First-principles data

Task: estimate the r2SCAN+rVV10 result for SiSb<sub>4</sub>Se<sub>7</sub> in P-3m1, No. 164.
Answer: energy of formation -0.2 eV per atom

Task: estimate the DFT-LDA result for Ru<sub>2</sub>RhAl<sub>4</sub> in R-3m, No. 166 (remark: doubtful: it includes the strain energy of another functional's geometry).
Answer: energy of formation -0.6 eV per atom

Q: What does DFT (PBEsol) give for Sc<sub>2</sub>GeSe in Cmcm, No. 63?
A: The energy of formation is -1.3 eV per atom.

Task: estimate the DFT (PBEsol) result for ordered Mg<sub>0.5</sub>Zn<sub>0.25</sub>Cd<sub>0.25</sub>Se<sub>0.25</sub>Te<sub>0.75</sub> in Pm, No. 6.
Answer: energy of formation -0.7 eV per atom

Task: estimate the r2SCAN meta-GGA result for ordered Sn<sub>0.2</sub>Ge<sub>0.2</sub>Si<sub>0.6</sub> in Imm2, No. 44.
Answer: energy of formation 0.1 eV per atom

Q: What does optPBE-vdW give for Mn7Ga2O6 in C2/m (remark: doubtful: it includes the strain energy of another functional's geometry)?
A: The energy of formation is -1.2 eV per atom.

Q: What does DFT-LDA give for BeZnO<sub>2</sub> in I-42d, No. 122?
A: The energy of formation is -2.4 eV per atom.

Q: What does AM05 give for K<sub>2</sub>SiAsP in Ima2, No. 46 (remark: doubtful: it includes the strain energy of another functional's geometry)?
A: The energy of formation is -0.5 eV per atom.